| crystal | space group | system | theory | remark | net spin within the atom's Voronoi cell [electrons] |
|---|---|---|---|---|---|
| diamond cubic silicon | Fd-3m | substitutional Mn impurity (Mn_{Si}), charge +1, spin 1, about Td symmetry, nucleus: Si with 3 Si at 2.35 Å and 1 Mn at 2.49 Å, 2.49 Å from the atom with the most spin, mean of 4 alike | DD-PBE0 on HSE06 geometries | may be spin-contaminated | -0.189 |
| monoclinic hafnium oxide | P2₁/c | O monovacancy adjacent to an In-for-Hf substitution (V_{O}–In_{Hf}), charge +2, spin 1/2, on the O site with 3 Hf at a mean 2.08 Å, about C1 symmetry, nucleus: Hf with 7 O at 2.06 to 2.24 Å, 3.38 Å from the atom with the most spin | DD-PBE0 on HSE06 geometries | - | -0.003 |